Compound	Symmetry	Case	Theory	Remark	Result
TiPdCu	No. 107	-	PET-MAD-S 1.6 (machine-learned potential)	-	lowest optical phonon at the zone centre (negative if imaginary) 162.4 cm⁻¹
In3Ga2AlSb6	Pmm2	-	DFT-r2SCAN	-	lowest optical phonon at the zone centre (negative if imaginary) 34.05 cm⁻¹; mean lattice thermal conductivity at 300 K 11.45 W/(m K); mean lattice thermal conductivity at 300 K with a single isotope of each element 11.54 W/(m K)
Cd₄Zn₂Se₅Te	No. 156	at 1 GPa	DFT-r2SCAN	-	lowest optical phonon at the zone centre (negative if imaginary) 20.90 cm⁻¹
B11 TiAu	-	-	DFT (LDA)	-	lowest optical phonon at the zone centre (negative if imaginary) 107.8 cm⁻¹
Mg6TiO8	Fm-3m	-	DFT-PBEsol	-	lowest optical phonon at the zone centre (negative if imaginary) 191.9 cm⁻¹; mean electronic relative permittivity 3.518; long-wavelength refractive index (mean over directions) 1.876; birefringence (extraordinary less ordinary index) 0.000
Ba2Zn2SiPb	P-6m2	+2.25% shear strain between [1-100] and [11-20]	PET-OMat-S (machine-learned potential)	-	lowest optical phonon at the zone centre (negative if imaginary) 14.40 cm⁻¹
MgYScNi₂	No. 119	on the lattice of MgYScPt2	DFT-r2SCAN	-	lowest optical phonon at the zone centre (negative if imaginary) 68.67 cm⁻¹
Au₃Ag₂	No. 12	at 4 GPa	DFT-r2SCAN	-	lowest optical phonon at the zone centre (negative if imaginary) 64.12 cm⁻¹
Zn₇S₃SeTe₃	No. 160	-	PET-OMat-S (machine-learned potential)	-	lowest optical phonon at the zone centre (negative if imaginary) 25.46 cm⁻¹
ThNBr	No. 129	-1.5% biaxial strain in the (001) plane	DFT-HSE06	doubtful: it relaxed to a cell whose proportions differ from the given one's by over 8%	lowest optical phonon at the zone centre (negative if imaginary) 66.28 cm⁻¹
ZrOsSi	No. 189	-	SevenNet-l3i5 (machine-learned potential)	-	lowest optical phonon at the zone centre (negative if imaginary) 72.22 cm⁻¹
WCo₃Al₂	No. 123	+0.75% biaxial strain in the (001) plane	EAM (force field)	doubtful: it relaxed to a cell whose proportions differ from the given one's by over 8%	lowest optical phonon at the zone centre (negative if imaginary) 88.00 cm⁻¹
Ti2W	I4/mmm	-1.5% biaxial strain in the (001) plane	vdW-DF2	-	lowest optical phonon at the zone centre (negative if imaginary) 166.7 cm⁻¹
SnO	Pmn21	-2% biaxial strain in the (001) plane	rVV10	-	lowest optical phonon at the zone centre (negative if imaginary) 94.32 cm⁻¹
HfTi₂InB	No. 123	-	HISS	-	lowest optical phonon at the zone centre (negative if imaginary) 116.0 cm⁻¹
BeSnGe₂P₄	No. 82	-	MACE-MPA-0 (machine-learned potential)	-	lowest optical phonon at the zone centre (negative if imaginary) 62.55 cm⁻¹